Computed values

Q: What does DD-PBE0 on HSE06 geometries give for the magnesium–vacancy pair in diamond (C) (charge -3, spin 1/2, about Ci symmetry, nucleus: C with 4 C at 1.53 to 1.55 Å, 2.43 Å from the atom with the most spin, mean of 2 alike)?
A: The carbon-13 contact hyperfine coupling is 11.0 MHz, the axial component b of the carbon-13 hyperfine tensor (A∥ = a + 2b) is 1.70 MHz and the Voronoi atomic spin population ρ is 0.012 electrons.

Task: estimate the HSE06 hybrid DFT result for platinum on the silicon site in 4H-SiC (4H polytype, charge +1, spin 1/2, on the hexagonal site of Si, about Cs symmetry, nucleus: C with 4 Si at 1.88 to 1.89 Å, 4.79 Å from the atom with the most spin).
Answer: carbon-13 contact hyperfine coupling 10.9 MHz, axial component b of the carbon-13 hyperfine tensor (A∥ = a + 2b) 2.29 MHz, Voronoi atomic spin population ρ 0.021 electrons, integrated s spin density inside the atomic PAW sphere 0.002 electrons and atomic p spin population ρ_p (PAW sphere) 0.012 electrons

Q: What does PBEsol on HSE06 geometries give for a defect pair of carbon on the silicon site and sulfur on the oxygen site in quartz (SiO2) (P3221) (charge -1, spin 1/2, about C1 symmetry, nucleus: C with 3 O at 1.33 to 1.36 Å, part of the defect and with the most spin) (remark: a lower, rearranged state exists)?
A: The carbon-13 contact hyperfine coupling is 406 MHz, the axial component b of the carbon-13 hyperfine tensor (A∥ = a + 2b) is 62.0 MHz and the Voronoi atomic spin population ρ is 0.603 electrons.

Q: What does PBEsol on HSE06 geometries give for a defect pair of carbon on the oxygen site and hafnium on the zirconium site in baddeleyite (ZrO2) (charge +3, spin 1/2, on the O site with 3 Zr at a mean 2.09 Å, about C1 symmetry, nucleus: C with 2 O at 1.38 to 1.39 Å, 2 Zr at 2.33 to 2.64 Å and 1 Hf at 2.46 Å, part of the defect and with the most spin)?
A: The carbon-13 contact hyperfine coupling is 70.2 MHz, the axial component b of the carbon-13 hyperfine tensor (A∥ = a + 2b) is 49.1 MHz and the Voronoi atomic spin population ρ is 0.464 electrons.

Task: estimate the HSE06 hybrid DFT result for B on Si's site next to C on N's site in Si2N2O (Cmc21) (charge -1, spin 1/2, about C1 symmetry, nucleus: C with 1 B at 1.63 Å and 2 Si at 1.81 Å, part of the defect and with the most spin).
Answer: carbon-13 contact hyperfine coupling 64.6 MHz, axial component b of the carbon-13 hyperfine tensor (A∥ = a + 2b) 67.1 MHz, Voronoi atomic spin population ρ 0.793 electrons, integrated s spin density inside the atomic PAW sphere 0.022 electrons and atomic p spin population ρ_p (PAW sphere) 0.374 electrons

Task: estimate the r²SCAN on HSE06 geometries result for a defect pair of carbon on the nitrogen site and a boron monovacancy in h-BN (at the measured lattice, charge -1, spin 1/2, about C1 symmetry, nucleus: C with 2 B at 1.56 to 1.69 Å and 1 N at 1.59 Å, part of the defect and with the most spin) (remark: a lower, rearranged state exists; in a test radical the isotropic part was over 25% off the all-electron value).
Answer: carbon-13 contact hyperfine coupling 129 MHz and axial component b of the carbon-13 hyperfine tensor (A∥ = a + 2b) 59.8 MHz

Q: What does DD-PBE0 on HSE06 geometries give for a defect pair of carbon on the nitrogen site and carbon on the nitrogen site in AlN (charge -1, spin 1/2, about Cs symmetry, nucleus: C with 4 Al at 1.91 to 1.97 Å, part of the defect and with the most spin)?
A: The carbon-13 contact hyperfine coupling is 36.2 MHz, the axial component b of the carbon-13 hyperfine tensor (A∥ = a + 2b) is 36.5 MHz and the Voronoi atomic spin population ρ is 0.384 electrons.

Q: What does PBEsol on HSE06 geometries give for a defect pair of carbon on the oxygen site and scandium on the hafnium site in HfZrO4 (Pc) (polar orthorhombic phase, Hf and Zr in alternate (001) planes, charge 0, spin 1/2, on the O site with 2 Hf and 1 Zr at a mean 2.11 Å, about C1 symmetry, nucleus: C with 1 O at 1.39 Å, 1 Hf at 2.23 Å, 1 Sc at 2.26 Å and 2 Zr at 2.36 to 2.60 Å, part of the defect and with the most spin) (remark: this charge is never the stable one)?
A: The carbon-13 contact hyperfine coupling is 33.8 MHz, the axial component b of the carbon-13 hyperfine tensor (A∥ = a + 2b) is 52.7 MHz and the Voronoi atomic spin population ρ is 0.557 electrons.